Task: estimate the r²SCAN result for O vacancy close to the Si(001)/SiO2 interface (distance from interface 1 into the Si: 0.3 Å) (remark: one site in one model; shallow levels aren't counted).
Answer: q for all E_F within the Si band gap 0.00 e